DFT results

With r²SCAN+rVV10, we obtain for an O atom (bonded to C, and to Hf of the surface) of intact adsorbed tBuCOOH on amorphous HfO2 with 6.7 OH per nm² (coverage 0.84 per nm²) (remark: one small patch, and a learned potential made the glass; at best metastable, as a reacted form is lower) an O-C bond distance of 1.24 Å, a distance from adsorbate O to the bonded surface Hf atom of 2.28 Å and a z coordinate relative to the highest non-hydrogen atom of the slab without adsorbate of -1.3 Å.
Calculations on an O atom (in CO; bonded to C) of reacted W(CO)6 (split into C5O5W (on Ru) and CO (on Ru)) on bare Ru(0001) slab (coverage 0.99 per nm²) with r²SCAN+rVV10 (remark: other products may be lower) yield an O-C bond distance of 1.18 Å and a z coordinate relative to the highest non-hydrogen atom of the slab without adsorbate of 2.7 Å.
With r²SCAN+rVV10, we obtain for an O atom (in C2H7HfO3; bonded to C and Hf; accepting an H bond from O; one of 2 alike) of the adsorbed product of the step O-Hf(OMe)3* + H2O → O-Hf(OH)(OMe)2* + MeOH (earlier: Hf(OMe)4 monomer binds at O-H and loses OMe as MeOH) on α-cristobalite SiO$_2$(101) slab with single (Q3) silanols at a coverage of 4.9 nm⁻² (coverage 0.61 per nm²) (remark: the product may have lower forms) an O-C bond distance of 1.41 Å, an O-Hf bond distance of 1.97 Å, a H···acceptor distance of the hydrogen bond accepted from O of 1.78 Å and a z coordinate relative to the highest non-hydrogen atom of the slab without adsorbate of 1.3 Å.
With r²SCAN+rVV10, we obtain for an O atom (in C6O6W; bonded to C, and to Si of the surface) of reacted W(CO)6 (inserted into a surface Si-N bond) on non-crystalline Si$_3$N$_4$ functionalized with NH$_2$ at 4.3 groups/nm² and NH at 4.3 groups/nm² (coverage 0.86 per nm²) (remark: one small patch, and a learned potential made the glass; the surface is metastable, as it has a lower form; other products may be lower) an O-C bond distance of 1.32 Å, a distance from adsorbate O to the bonded surface Si atom of 1.69 Å and a z coordinate relative to the highest non-hydrogen atom of the slab without adsorbate of -0.7 Å.
With r²SCAN+rVV10, we obtain for an O atom (bonded to C, and to 3 Mo of the surface) of intact adsorbed acetone on bare Mo(110) slab (coverage 0.89 per nm²) an O-C bond distance of 1.46 Å, a minimum O–Mo bond distance to the substrate of 2.14 Å, a d$_{max}$(O–Mo) to the surface of 2.24 Å and a z coordinate relative to the highest non-hydrogen atom of the slab without adsorbate of 1.4 Å.
Calculations on an O atom (in C5O5W; bonded to C, and to W of the surface) of the adsorbed product of the step W(CO)6 → W(CO)5* + CO* on bare W(110) slab (coverage 0.88 per nm²) with r²SCAN+rVV10 (remark: the product may have lower forms) yield an O-C bond distance of 1.31 Å, a distance from adsorbate O to the bonded surface W atom of 2.06 Å and a z coordinate relative to the highest non-hydrogen atom of the slab without adsorbate of 2.1 Å.
With RPBE at r²SCAN's lattice, we obtain for the ($\mathrm{Cl_{C}}$–$\mathrm{O_{i}}$) defect complex in 4H-carborundum (P6$_3$mc) (4H polytype, charge +3, C1 symmetry) (remark: the structure may be metastable in r2SCAN) a length of the defect's O-C bond of 1.436 Å.